crystal  space group  system  method  remark  result
geikielite (MgTiO3)  R-3  -  r2SCAN+rVV10  -  shear modulus 97 GPa; Young's modulus (Y) 246 GPa
monoclinic Tb2Pd5Ge2  C2/m, No. 12  slab: large  RPBE  −1.71 eV on another face  oxygen adsorption energy calculated with the RPBE functional -1.15 eV
monoclinic YZr3N4  C2/m, No. 12  -  r2SCAN  -  calculated density 6.91 g/cc; energy relative to competing phases 19 meV per atom; E_coh 6.99 eV atom⁻¹; electronic DOS g(E_F) 0.30 per eV per atom
tetragonal Nb5C4  I4/m, No. 87  neutral carbon-site vacancy, in the carbon-rich limit  r2SCAN  -  energy of formation 1.4 eV